theta-Al2O3(1 0 0) slab, 11.6 Å thick layer by r2SCAN (remark: doubtful: it includes the strain energy of another functional's geometry) -> surface energy 0.9 J/m2; vs measured: Al2O3 (phase not stated): mean surface energy = 0.905 J/m² (face)
GeSe2(1 1 0) slab (I-42d), 15.0 Å thick layer by PET-MAD-S 1.6 (machine-learned potential) -> surface energy 0.5 J/m2
Si8C7Ge (Pm), V_C[0] (site 1 of 7), 32-site supercell by PBE -> mean outward shift of the defect site's first shell of neighbours -0.083 Å, largest shift of a host atom 0.244 Å
PbSi2Ge3 (P1) by PBEsol -> lattice constant a 4.065 Å, lattice constant b 5.836 Å, lattice constant c 7.084 Å, density 5.492 g/cm³, mean distance to the nearest neighbour 2.441 Å, mean distance from Pb to its 4 nearest neighbours 2.676 Å
HfZrTiN3 (P3m1), Zr_Ti[0], +1.5% biaxial strain in the (0001) plane, 24-atom supercell by LDA -> density of states within about 0.4 eV of the Fermi level 0.328 states/eV per atom
TaTi(1 1 0) slab (Pm-3m), 6.9 Å thick layer by rev-vdW-DF2 (remark: doubtful: it includes the strain energy of another functional's geometry) -> surface energy 2.2 J/m2
CuAu-I InAlAs2, As_i[0], 32-site supercell by PBE -> net spin moment of the cell 0.925 μB, largest spin moment on one atom 0.113 μB
W2Mo2S5Se3 (P3m1), V_W[0] (site 1 of 2), 36-site supercell by r²SCAN+rVV10 (remark: doubtful: the moment doesn't fit the electron count, so bands are partly filled on this k-mesh) -> theoretical gap between filled and empty levels 0.000 eV
NbAs(1 1 0) slab (I4_1md), 7.3 Å thick layer by SCAN (remark: doubtful: it includes the strain energy of another functional's geometry) -> surface energy 2.0 J/m2
SnGeCSiO8 (Imm2) by MACE-MPA-0 (machine-learned potential) -> energy of formation -1.7 eV/atom
WN (P3m1), V_N[0], +1% biaxial strain in the (0001) plane, 36-atom supercell by PBE -> density of states within about 0.4 eV of the Fermi level 0.461 states/eV per atom
Mg2Bi(0 1 0) slab (Amm2), 5.3 Å thick layer by PBEsol+D3 -> density of states within about 0.2 eV of the Fermi level 0.398 states/eV per atom
Cd5Zn2SSe6 (R3m), Cd_Zn[0] (site 2 of 2), 42-atom supercell, elemental reference states by PBEsol -> defect formation energy 0.1 eV
ScTaC2 (R-3m), Ti_Ta, substitution level 1/7 by PBEsol -> lattice constant a 3.169 Å, lattice constant c 15.75 Å, mean distance from the doped site to its 6 nearest neighbours 2.201 Å, change in volume per atom -0.454 %
2H-ZnS by PBE -> energy of formation -0.8 eV/atom; vs measured: ZnS (zincblende, F-43m): formation enthalpy = -206 kJ/mol (298.15 K)
GaAl4P5 (I-4), (100) surface, 8.7 Å film by PBEsol+D3(BJ) (remark: doubtful: it includes the strain energy of another functional's geometry) -> surface energy 1.8 J/m2
NbPt2Si3 (Pmc2_1), Nb_Pt[0] (5-fold site), 24-site supercell by LDA -> density of states within about 0.4 eV of the Fermi level 0.348 states/eV per atom
AgAsO2 (C2), (001) surface, 12.6 Å film by PBE -> electron affinity 2.8 eV
LaMn2Si2 (I4/mmm), As_Si, substitution level 1/10 by PBE -> substitution energy -0.5 eV
YLuSi2O7 (C2) by PBE -> density 4.969 g/cm³, mean distance to the nearest neighbour 1.752 Å, lattice constant a 6.867 Å, lattice constant b 8.997 Å, lattice constant c 4.779 Å, β of the conventional cell 102.0 °
alpha-SnO (P4/nmm) by MS2 -> density of states within about 0.2 eV of the Fermi level 0.056 states/eV per atom
IrO2 (P4_2/mnm), H_i[0], +0.75% biaxial (001) strain, 24-atom supercell, O-rich conditions by MS2 (remark: doubtful: it includes the strain energy of another functional's geometry) -> defect formation energy 0.2 eV
TiSn2Se6 (C2/m) by PBE+D3(BJ) -> energy of formation -0.6 eV/atom
NiRu3Si8 (Pm-3m) by r2SCAN (remark: doubtful: it includes the strain energy of another functional's geometry) -> energy of mixing from NiSi2 and RuSi2 in the Fm-3m structure -50.28 meV/atom
Al6P5N (P31m), H_i[0], 36-atom supercell, elemental reference states by MACE-MPA-0 (machine-learned potential) -> defect formation energy 0.8 eV
Na5InS4 (P2_1/m) by PBEsol -> mean distance from S to its 6 nearest neighbours 2.777 Å
InS, nanosheet by SCAN -> electron affinity 4.4 eV
W by WC -> density of states within about 0.4 eV of the Fermi level 0.475 states/eV per atom
SrCd2PAs (P4mm), Au_Cd, substitution level 1/12 by r2SCAN -> theoretical widest gap near the Fermi level 1.242 eV, theoretical gap between filled and empty levels 0.000 eV
Ti2CN (R-3m), V_N[0], 28-atom supercell, elemental reference states by rSCAN (remark: doubtful: it includes the strain energy of another functional's geometry) -> defect formation energy 2.8 eV
tetragonal perovskite SrHfO3(1 0 0) slab, 8.6 Å thick layer by PBE -> ionization energy 6.0 eV
Al (Fm-3m), (111) surface, 6.9 Å film by EAM (force field) -> surface energy 0.9 J/m2; vs measured: Al (Fm-3m): mean surface energy = 0.98 J/m² (crystal-vapor)